Simulation summary

[r²SCAN] Sn₂Al₃CuLa₃ (P-62m, hexagonal): resistivity × MFP, worst axis = 31.5 ×10⁻¹⁶ Ω m²
[r²SCAN] TiLaN₂ (P4/nmm, tetragonal): resistivity × MFP, worst axis = 20.8 ×10⁻¹⁶ Ω m²
[r²SCAN] SnGa₅Ca₅ (P-6m2, hexagonal): resistivity × MFP, worst axis = 39.1 ×10⁻¹⁶ Ω m²
[r²SCAN] Pt₃Ca₅ (I4/mcm, tetragonal): resistivity × MFP, worst axis = 37.2 ×10⁻¹⁶ Ω m²
[r²SCAN] AlY₂ (I4/mmm, tetragonal): resistivity × MFP, worst axis = 31.7 ×10⁻¹⁶ Ω m²
[r²SCAN] Ga₂AgMg₂ (P4/mbm, tetragonal): resistivity × MFP, worst axis = 15.9 ×10⁻¹⁶ Ω m²
[r²SCAN+rVV10] Y6InGe2Te3 (C2/m): resistivity × MFP, worst axis = 76.7 ×10⁻¹⁶ Ω m²
[r²SCAN] Sn₆Au₂AgPd (P2₁/c, monoclinic): resistivity × MFP, worst axis = 19.8 ×10⁻¹⁶ Ω m²